Simulation summary

Formula, Space group, Case, Theory, Remark, "E − E(Pm order, 25% unlike pairs) [meV atom⁻¹]"
ordered WS1.25Se0.75, Pm, Pm atomic arrangement with 46% mixed pairs, r2SCAN0, doubtful: it includes the strain energy of another functional's geometry, -3.954